DFT results

- adsorbed NH<sub>2</sub>NH on a ruthenium (0001) surface already covered with 1.3 ethylbenzene molecules per square nanometer, 1.59 nm² cell, PhEt: ethylbenzene: r²SCAN+rVV10//rev-vdW-DF2 (remark: the same calculation in rev-vdW-DF2 missed its lab check on clean surfaces) formation energy (against NH3(g) and H2(g)) 0.42 eV
- IrOCp adsorbed on Ir(111): rev-vdW-DF2 (remark: this method missed its lab check) formation energy (against Ir(s), CH4(g), H2O(g) and H2(g)) 5.54 eV
- interstitial O in amorphous In-Ga-Zn oxide (In:Ga:Zn = 2:1:2), at a site where it rests at charge 0 as a peroxide ion, with O bonded to Ga at 2.12 Å, In at 2.23 Å, and O bonded to Ga at 1.94 Å, Zn at 1.97 Å, Fermi level at the conduction band minimum, against ½O2: DD-PBE0 (remark: a learned potential made the glass; not checked against measurements, and a related check on crystals missed; one site in one model) formation energy (charge 0) 1.05 eV, formation energy (charge -2) -1.03 eV
- CH<sub>3</sub>CH<sub>2</sub>CH<sub>2</sub> on the mixed nickel/silicon-terminated NiSi (111) surface: rev-vdW-DF2 (remark: this method missed its lab check) formation energy (against CH4(g) and H2(g)) 0.73 eV
- Rh(CO)4 adsorbed on Rh(111) precovered with 4.0 O per nm², 1.01 nm² cell: r²SCAN+rVV10//rev-vdW-DF2 (remark: the same calculation in rev-vdW-DF2 missed its lab check on clean surfaces; a ligand is bound by another atom than usual; the layer rearranges into a higher form than its reference, and a lower one may exist; the search may have missed a lower arrangement of the layer; the slab's lower magnetic state isn't used) formation energy (against Rh(s), CH4(g), H2O(g) and H2(g)) 5.75 eV, change in adsorption energy from the clean surface (positive if weaker) 0.61 eV
- interstitial O in amorphous In-Zn oxide (In:Zn = 1:3), at a site where it rests at charge 0 as a peroxide ion, with O bonded to Zn at 2.08 Å, In at 2.27 Å, and O bonded to Zn at 2.02 Å, Zn at 2.02 Å, Zn at 2.05 Å, Fermi level at the conduction band minimum, against ½O2: DD-PBE0 (remark: a learned potential made the glass; not checked against measurements, and a related check on crystals missed; a single hole may be bound too weakly; one site in one model; includes a lasting rearrangement of the glass) formation energy (charge -1) 0.61 eV
- CH<sub>2</sub>CHCH(CH<sub>2</sub>)O/Mo(110): rev-vdW-DF2 (remark: this method missed its lab check) formation energy (against CH4(g), H2O(g) and H2(g)) 1.95 eV
- SiH<sub>3</sub>SiH<sub>2</sub> on the Si-terminated C49-TiSi<sub>2</sub>(021) surface (a < c < b): RPBE//rev-vdW-DF2 (remark: the same calculation in rev-vdW-DF2 missed its lab check) formation energy (against SiH4(g) and H2(g)) -0.12 eV
- atomic P adsorbed on Al-terminated θ-CuAl2(001): rev-vdW-DF2 (remark: this method missed its lab check) formation energy (against PH3(g) and H2(g)) -1.46 eV
- fluorine incorporated in place of oxygen in a low-density amorphous InGaZnO<sub>4</sub> network (mass density 4.75 g/cm³), O site originally coordinated by Ga (1.83 Å), Zn (2.00 Å) and In (2.06 Å), E<sub>F</sub> at the CBM, referenced to ½F<sub>2</sub> and ½O<sub>2</sub>: r²SCAN (remark: a learned potential made the glass; not checked against measurements; one site in one model) formation energy (charge +1) -0.44 eV
- BO* on the Ni-terminated δ-Ni<sub>2</sub>Si(100) surface (axes b < a < c): optB88-vdW//rev-vdW-DF2 (remark: the same calculation in rev-vdW-DF2 missed its lab check) formation energy (against BH3(g), H2O(g) and H2(g)) -2.08 eV
- one added water molecule (whole or as two hydroxyls) in amorphous Ga-Zn oxide (Ga:Zn = 2:1), at a site beside a void where it rests at charge 0 as two hydroxyls, with O bonded to Zn at 2.03 Å, Zn at 2.10 Å, Zn at 2.11 Å, and O bonded to Ga at 1.88 Å, Zn at 2.09 Å, Fermi level at the conduction band minimum, against water vapour: DD-PBE0 (remark: a learned potential made the glass; not checked against measurements, and a related check on crystals missed; without dispersion; one site in one model) formation energy (charge 0) -0.61 eV